The reaction Ca-O + NH3 → Ca-NH2 + H-O of one molecule with one Ca-O bond in glassy CaMgSi2O6 (at one 2.31 Å bond picked for a low transition state and for a low product, with the attacked Ca bonded to 6 O, and the leaving O to 1 Si and 2 Ca at angles of 108° and 132° to the bond, at the transition state) was studied in r²SCAN+rVV10 (remark: a learned potential made the glass; other bonds change too; the attacked bond doesn't fully break), where its Bader effective charge of the Ca being attacked equals 1.64 e, its AIM charge on the departing oxygen atom equals -1.53 e, its Bader effective charge of the N atom originating from the molecule equals -1.48 e and its net Bader charge on the transferring H equals 0.69 e.